We ran PBEsol on a (101)-oriented surface of Ba5 Ga1 Mg4 [P4/mmm, tetragonal] (8.1 Å film) (remark: doubtful) and found that its average DOS within approximately ±0.2 eV of the Fermi level is 1.150 states/eV per atom.
When a (100)-oriented surface of Ag2 Al2 La1 [P4/nmm, tetragonal] (13.2 Å film) is calculated with PBEsol, the average DOS within approximately ±0.2 eV of the Fermi level is 0.723 states/eV per atom.
We ran LDA on a (110)-oriented surface of Ca1 Cu2 Ga4 Y1 [Amm2, orthorhombic] (3.6 Å film) and found that its average DOS within approximately ±0.2 eV of the Fermi level is 0.536 states/eV per atom.
When a (10-10)-oriented surface of As2 Hf1 La1 [R-3m, rhombohedral] (9.2 Å film) is calculated with r2SCAN, the average DOS within approximately ±0.2 eV of the Fermi level is 0.524 states/eV per atom.